Calculated properties

[optB88-vdW] Al3B5N5P3 (space group Cm), atomically thin sheet, 1 layer (remark: doubtful): electron affinity = 4.13 eV
[r2SCAN+D3(BJ)] BiSbSe4 (space group P-1) (remark: doubtful): hole mass (harmonic mean over directions) = 0.812 m_e
[HSE06] Sc5Se4S (space group Immm), neutral missing Se atom (site 2 of 2), 30-atom cell, from the pure elements (remark: doubtful: it includes the strain energy of another functional's geometry): formation energy = 3.79 eV
[r2SCAN+SOC] (11-20) MgVN2 surface (space group R-3m), 5.8 Å film: net magnetic moment = 0.25 μB/atom